Simulation summary

## Ti4CN2 [I-4m2]
SOGGA results
electronic density of states near the Fermi level (within about 0.2 eV): 0.648 states/eV per atom

## AgFeS2 [I-4]
PBEsol+SOC results
maximum local spin moment: 3.142 μ_B
maximum absolute local orbital moment: 0.043 μ_B

## Ti2Ta5Hf [I4/mmm]
r2SCAN results
atomic volume: 18.2 A^3/atom

## Zr3S2Se4 [P-3m1]
HSE06+D3(BJ) results
lowest zone-center optical phonon frequency (negative if imaginary): 28.35 cm^-1